Computed values

| compound | space group | method | result |
|---|---|---|---|
| Sc5Ge2Te2 | Cmce | r²SCAN | Te 5s orbital occupancy per atom 1.7; tellurium 5s band centre (filled states only, Fermi level at zero) -12.76 eV; Te 5p orbital occupancy per atom 4.6; tellurium 5p band centre (filled states only, Fermi level at zero) -4.45 eV |
| Zn2Au5Ba5 | C2/m | r²SCAN | Ba 5p orbital occupancy per atom 6.0; barium 5p band centre (filled states only, Fermi level at zero) -14.21 eV; Au 5d orbital occupancy per atom 9.8; gold 5d band centre (filled states only, Fermi level at zero) -4.57 eV; Zn 3d orbital occupancy per atom 10; zinc 3d band centre (filled states only, Fermi level at zero) -7.68 eV |
| La5Al9 | R-3m | r²SCAN | La 5d orbital occupancy per atom 2.3; lanthanum 5d band centre (filled states only, Fermi level at zero) -1.87 eV; La 4f orbital occupancy per atom 0.1; lanthanum 4f band centre (filled states only, Fermi level at zero) -1.27 eV; Al 3p orbital occupancy per atom 2.1; aluminum 3p band centre (filled states only, Fermi level at zero) -2.63 eV |
| Pt6HfSc5 | Immm | r²SCAN | Sc 3d orbital occupancy per atom 1.8; scandium 3d band centre (filled states only, Fermi level at zero) -3.07 eV; Hf 5d orbital occupancy per atom 3.0; hafnium 5d band centre (filled states only, Fermi level at zero) -3.68 eV; Pt 5d orbital occupancy per atom 9.0; platinum 5d band centre (filled states only, Fermi level at zero) -3.91 eV |
| WBaF7 | P2_1/m | r2SCAN+U | Ba 5p orbital occupancy per atom 6.0; occupied Ba 5p band centre relative to the VBM -11.49 eV; W 5d orbital occupancy per atom 2.9; occupied W 5d band centre relative to the VBM -5.76 eV; F 2p orbital occupancy per atom 5.6; occupied F 2p band centre relative to the VBM -4.87 eV |
| Sn2Al3AuCa3 | P-62m | r²SCAN | Sn 5p orbital occupancy per atom 3.6; tin 5p band centre (filled states only, Fermi level at zero) -2.35 eV |
| Zr3Rh4In | Pmma | r²SCAN | Zr 4d orbital occupancy per atom 2.8; zirconium 4d band centre (filled states only, Fermi level at zero) -3.15 eV; Rh 4d orbital occupancy per atom 8.3; rhodium 4d band centre (filled states only, Fermi level at zero) -3.08 eV; In 5s orbital occupancy per atom 1.1; indium 5s band centre (filled states only, Fermi level at zero) -6.83 eV |
| C10H10N2O8 | P-1 | r2SCAN+rVV10 | N 2p orbital occupancy per atom 3.3; occupied N 2p band centre relative to the VBM -4.97 eV |
| PuTl2Se3 | C2/m | r2SCAN+rVV10 | Tl 6s orbital occupancy per atom 1.9; occupied Tl 6s band centre relative to the VBM -4.28 eV; Tl 6p orbital occupancy per atom 1.0; Pu 6d orbital occupancy per atom 2.3; Pu 5f orbital occupancy per atom 5.1; occupied Pu 5f band centre relative to the VBM -1.55 eV |
| AgCo4Ti5 | P4/mmm | r²SCAN | Ti 3d orbital occupancy per atom 2.9; titanium 3d band centre (filled states only, Fermi level at zero) -2.11 eV; Co 3d orbital occupancy per atom 7.8; cobalt 3d band centre (filled states only, Fermi level at zero) -2.61 eV; Ag 4d orbital occupancy per atom 9.7; silver 4d band centre (filled states only, Fermi level at zero) -5.32 eV |
| Rh2VAl | I4/mmm | r²SCAN | Rh 4d orbital occupancy per atom 8.4; rhodium 4d band centre (filled states only, Fermi level at zero) -3.29 eV; V 3d orbital occupancy per atom 3.7; vanadium 3d band centre (filled states only, Fermi level at zero) -2.32 eV; Al 3p orbital occupancy per atom 2.3; aluminum 3p band centre (filled states only, Fermi level at zero) -3.86 eV |
| In3SnI5 | P21/c | r2SCAN+rVV10 | In 5s orbital occupancy per atom 1.9; occupied In 5s band centre relative to the VBM -2.94 eV; In 5p orbital occupancy per atom 1.1; Sn 5s orbital occupancy per atom 2.0; occupied Sn 5s band centre relative to the VBM -5.65 eV; Sn 5p orbital occupancy per atom 1.7 |
| KRb3Sb2O5 | Cm | r²SCAN | Rb 4p orbital occupancy per atom 6.0; occupied Rb 4p band centre relative to the VBM -9.89 eV; K 3p orbital occupancy per atom 6.0; occupied K 3p band centre relative to the VBM -12.61 eV; Sb 5s orbital occupancy per atom 1.3; occupied Sb 5s band centre relative to the VBM -6.21 eV |
| La2SrSi2 | P4/mbm | r²SCAN | La 5d orbital occupancy per atom 2.2; lanthanum 5d band centre (filled states only, Fermi level at zero) -1.49 eV; La 4f orbital occupancy per atom 0.1; lanthanum 4f band centre (filled states only, Fermi level at zero) -1.17 eV; Si 3p orbital occupancy per atom 3.2; silicon 3p band centre (filled states only, Fermi level at zero) -1.92 eV |
| C17H15BrO | C2 | r2SCAN+rVV10 | Br 4p orbital occupancy per atom 5.0; occupied Br 4p band centre relative to the VBM -2.31 eV |
| CuMg2WO6 | P21/c | r2SCAN+U | Cu 3d orbital occupancy per atom 9.2; occupied Cu 3d band centre relative to the VBM -3.30 eV; W 5d orbital occupancy per atom 2.9; occupied W 5d band centre relative to the VBM -4.53 eV; O 2p orbital occupancy per atom 5.1; occupied O 2p band centre relative to the VBM -2.60 eV |